| formula | symmetry | theory | m_h* (14° from a) [mₑ] | m*_h,b [mₑ] | hole effective mass m_h* at 14° from the (001) normal [mₑ] |
|---|---|---|---|---|---|
| KSSbSe | C2 | r2SCAN+rVV10 | 0.65 | 0.82 | 2.0 |